Calculated properties

Q: What does RPBE+D4 give for diffusion of the interstitial O along the coincidence interface of Pnma NiSi(010) with two sheets of graphene (4:21 coincidence cell, 12.6° rotation, graphene strained 2.4% and 1%) (remark: the same calculation in r2SCAN missed its lab check; an idealized interface; some host atoms leave their sites in the lowest form)?
A: The segregation energy from the same defect in bulk NiSi (negative if bound) is -3.79 eV.

Q: What does RPBE give for diffusion of the pair of substitutional B and a vacancy on Si sites along the (101) twin boundary in MnP-type NiSi (remark: not checked against measurements)?
A: The segregation energy from the same defect in bulk NiSi (negative if bound) is -0.05 eV.